DFT results

| crystal | system | functional | remark | ΔE$_{elec}$ of reaction [eV] | free energy of reaction, ΔG$_r$, at 200 °C and a partial pressure of 1 bar for each gas [eV] | free energy of reaction, ΔG$_r$, at 300 °C and a partial pressure of 1 bar for each gas [eV] | free energy of reaction, ΔG$_r$, at 400 °C and a partial pressure of 1 bar for each gas [eV] |
|---|---|---|---|---|---|---|---|
| reaction MoI4(g) + 2 H2O(g) → Mo(s) + O2(g) + 4 HI(g) | - | RPBE//rev-vdW-DF2 | this method missed its lab check, putting depositions too far uphill | 5.85 | 4.24 | 4.01 | 3.77 |
| reaction 14 Al(CH3)2Cl(g) + TiI4(g) → Al3Ti(s) + 7 Al(CH3)Cl2(g) + 4 AlI(g) + 21 CH3(g) | - | optB88-vdW//rev-vdW-DF2 | this method missed its lab check, putting depositions too far uphill | 43.60 | 31.05 | 28.85 | 26.66 |
| reaction Ru(C6H6)(tmm)(g) + 8 H2O(g) → Ru(s) + C6H6(g) + 4 CO2(g) + 11 H2(g) | tmm: trimethylenemethane | RPBE//rev-vdW-DF2 | this method missed its lab check, putting depositions too far uphill | 1.68 | -3.88 | -4.63 | -5.42 |
| reaction IrCl(CO)3(g) + 3/2 HCHO(g) → Ir(s) + 9/2 CO(g) + H2(g) + HCl(g) | - | optB88-vdW//rev-vdW-DF2 | this method missed its lab check, putting depositions too far uphill | 2.53 | -0.40 | -0.93 | -1.45 |